{"compound": "B2 LuIr", "space_group": "Pm-3m", "method": "r²SCAN0", "net moment [μB per atom]": 0.04}